Simulation summary

At the DD-r2SCANH with spin-orbit coupling level, CaGeO3 perovskite (space group Pnma) shows a minimum direct energy gap less the fundamental gap with the dielectric-dependent hybrid DD-r²SCANH of 0.07 eV.

At the DD-r2SCANH with spin-orbit coupling level, Ta2NbN3S3 (space group P-1) shows a minimum direct energy gap less the fundamental gap with the dielectric-dependent hybrid DD-r²SCANH of 0.00 eV.